compound, case, method, remark, mean Ti polar displacement along the a axis [angstrom], mean Ti polar displacement along the b axis [angstrom], mean polar off-centring of titanium along the c axis [angstrom]
perovskite BaTiO3 with 1 Sc for Ti and 1 F for O in 8 formula units, "lowest arrangement found, stress-free, space group Cm, pseudocubic axes a ≤ b ≤ c", DFT (LDA), not checked against measurements; includes local shifts around the defects, 0.060, 0.060, 0.124